Within PBE0-D3(BJ)//ωB97X-D3(BJ), the gas-phase dissociative ionization e⁻ + GeMe2(CF3) → GeMe2⁺ + CF3 + 2 e⁻ (remark: not checked against measurements) is found to have a thermochemical threshold at 0 K of 9.83 eV.
Within r2SCAN-D4//ωB97X-D3(BJ), the gas-phase ion-pair formation e⁻ + Ta(NEt)Br3 → Ta(NEt)Br2⁺ + Br⁻ + e⁻ (remark: not checked against measurements) is found to have a thermochemical threshold at 0 K of 8.56 eV.
Within PBE0-D3(BJ)//ωB97X-D3(BJ), the gas-phase dissociative electron attachment e⁻ + LaEtCl2 → LaEtCl + Cl⁻ (remark: not checked against measurements) is found to have a thermochemical threshold at 0 K of 1.80 eV.
the fragmentation of an isolated Pt(CO)2(PF3) molecule into Pt(CO)2⁻ and PF3 upon electron attachment was studied in PBE0-D3(BJ)//ωB97X-D3(BJ) (remark: not checked against measurements), where its thermochemical threshold at 0 K equals 0.07 eV.
gas-phase negative ion formation via e⁻ + SiF3(SH) → SiF2(SH) + F⁻ was studied in ωB97M-V//ωB97X-D3(BJ) (remark: not checked against measurements), where its thermochemical threshold at 0 K equals 3.53 eV.
Within ωB97M-V//ωB97X-D3(BJ), gas-phase negative ion formation via e⁻ + ZnHF → ZnF + H⁻ (remark: not checked against measurements) is found to have a thermochemical threshold at 0 K of 2.73 eV.
the gas-phase dissociative electron attachment e⁻ + SiMeCl2 → SiMeCl⁻ + Cl was studied in r2SCAN-D4//ωB97X-D3(BJ) (remark: not checked against measurements), where its thermochemical threshold at 0 K equals 2.66 eV.
Within ωB97M-V//ωB97X-D3(BJ), the gas-phase dissociative electron attachment e⁻ + SiHF2Br → SiHFBr⁻ + F (remark: not checked against measurements) is found to have a thermochemical threshold at 0 K of 4.47 eV.
Within CCSD(T)//ωB97X-D3(BJ), the fragmentation of an isolated WCl3(NH2) molecule into WCl3⁻ and NH2 upon electron attachment (remark: not checked against measurements) is found to have a thermochemical threshold at 0 K of 1.69 eV.
Within B2GP-PLYP-D3(BJ)//ωB97X-D3(BJ), the gas-phase ion-pair formation e⁻ + Mo(NtBu)(OH)2 → Mo(NtBu)(OH)⁺ + OH⁻ + e⁻ (remark: not checked against measurements; a ground state's spin is unsure; spin-contaminated) is found to have a thermochemical threshold at 0 K of 9.63 eV.
the gas-phase DEA pathway from Ga(O2CH)2 to the fragment anion O2CH⁻ and its neutral counterpart Ga(O2CH) was studied in B2GP-PLYP-D3(BJ)//ωB97X-D3(BJ) (remark: not checked against measurements), where its thermochemical threshold at 0 K equals -1.08 eV.
Within r2SCAN-D4//ωB97X-D3(BJ), the gas-phase ion-pair formation e⁻ + GeEt4 → GeEt3⁺ + C2H5⁻ + e⁻ (remark: not checked against measurements) is found to have a thermochemical threshold at 0 K of 9.52 eV.
the gas-phase dissociative ionization e⁻ + TaHCl2 → TaHCl + Cl⁺ + 2 e⁻ was studied in CCSD(T)//ωB97X-D3(BJ) (remark: not checked against measurements; a ground state's spin is unsure), where its thermochemical threshold at 0 K equals 18.17 eV.
Within ωB97M-V//ωB97X-D3(BJ), the gas-phase electron-impact dissociative ionization RhH(PF3)2 + e⁻ → H⁺ + Rh(PF3)2 + 2e⁻ (remark: not checked against measurements) is found to have a thermochemical threshold at 0 K of 16.24 eV.
Within B2GP-PLYP-D3(BJ)//ωB97X-D3(BJ), the gas-phase dissociative electron attachment e⁻ + Ru(CO)3(NMe3) → Ru(CO)2(NMe3)⁻ + CO (remark: not checked against measurements) is found to have a thermochemical threshold at 0 K of 1.00 eV.
the gas-phase dissociative electron attachment e⁻ + BMe2Et → BMe2⁻ + C2H5 was studied in B2GP-PLYP-D3(BJ)//ωB97X-D3(BJ) (remark: not checked against measurements), where its thermochemical threshold at 0 K equals 4.20 eV.